Calculated properties

ScZr8 in I4/mmm, (001) surface, 6.6 Å film / HSE06 / electron work function 3.49 eV
Sn₂Sc₆Si in P6̄2m, (101̄0) surface, 19.9 Å film / LDA / electron work function 3.79 eV
AlCo₂Zr₂ in Immm, (010) surface, 13.0 Å film / r2SCAN / electron work function 4.17 eV
PtHfSr in P4/nmm, (100) surface, 7.0 Å film / PBEsol / electron work function 3.17 eV
Sn₂PdLa₈, slab model of the (001) surface, about 13 Å thick (on the ordered crystal's own axes), with Lu for the outermost La / rMS-RPBEl / electron work function 3.05 eV
BiZrSc, slab model of the (001) surface, about 8 Å thick (on the ordered crystal's own axes) / r2SCAN / electron work function 2.75 eV
CuScB in Cmcm, (100) surface, 3.4 Å film / r²SCAN+D3(BJ)-ATM / electron work function 3.49 eV
B1 PuTe, (110) surface, 4.3 Å film / LDA / electron work function 3.61 eV
CrWB₂ in I4₁md, (110) surface, 5.3 Å film / r2SCAN / electron work function 4.86 eV
IrYGe in Pnma, (110) surface, 5.4 Å film / r²SCAN+SOC / electron work function 3.63 eV
Ni₃Pt₂Co in P3̄m1, (101̄0) surface, 6.8 Å film / LDA / electron work function 5.13 eV
ZrSiTe in P4/nmm, 2D sheet, 2 layers / rev-vdW-DF2 (remark: doubtful) / electron work function 4.93 eV
CuNiHfMg in F4̄3m, (110) surface, 8.8 Å film / r2SCAN / electron work function 3.93 eV
Nb₄TiC₄ in I4/m, (001) surface, 8.9 Å film / LDA / electron work function 4.11 eV
Bi₂InSe₄ in R3̄m, 2D sheet, 2 layers / LDA+SOC / electron work function 5.00 eV
AgAu₄Ni in P4/mmm, (110) surface, 8.1 Å film / PBEsol / electron work function 5.10 eV
CoIr in I4₁/amd, (001) surface, 3.7 Å film / HISS (remark: doubtful) / electron work function 4.79 eV
Al₃Pt₂Rh in P4/mmm, (110) surface, 8.2 Å film / PBEsol / electron work function 4.96 eV
VHfGe in P4/nmm, (001) surface, 7.2 Å film / MS0 / electron work function 3.08 eV
Zn₃CuAg₂ in Cmmm, (010) surface, 6.3 Å film / r2SCAN / electron work function 4.52 eV
InCu₄Mn in P6₃mc, (101̄0) surface, 12.7 Å film / HSE12 / electron work function 4.36 eV
Sn₃Rh₂IrSc₃ in P6̄2m, (101̄0) surface, 12.8 Å film / LDA / electron work function 3.88 eV
Al₆NiCo₅ in P2/m, (100) surface, 18.0 Å film / r²SCAN+rVV10 / electron work function 4.97 eV
V₂Ti, slab model of the (110) surface, about 9 Å thick, with Hf for the outermost Ti / PBEsol / electron work function 4.48 eV
BaCu2P2 in I4/mmm, (101) surface, 11.3 Å film / vdW-DF2 / electron work function 4.77 eV
TaPd3 in Pmmn, (100) surface, 11.3 Å film / r2SCAN / electron work function 4.80 eV
MoV₃ in Cmcm, (010) surface, 12.6 Å film / PBEsol / electron work function 4.77 eV
Pt₃V₂ in I4/mmm, (110) surface, 5.7 Å film / PBEsol / electron work function 5.03 eV
MoPAs in Cmc2₁, (010) surface, 11.5 Å film / LDA / electron work function 4.97 eV
Y₂MgS₃ in P3̄m1, (101̄0) surface, 9.8 Å film / HSE06 / electron work function 3.69 eV
Ni₄Pd₄Pt in I4/mmm, (110) surface, 11.3 Å film / PBEsol / electron work function 5.11 eV
CuPd₂Sc₃ in P3̄m1, (101̄0) surface, 8.0 Å film / r²SCAN+SOC / electron work function 3.41 eV